Simulation summary

crystal; symmetry; system; theory; true tensile stress at 18% strain [GPa]
gallium antimonide; F-43m; in uniaxial strain normal to (111), lateral lattice held; r2SCAN; 9.33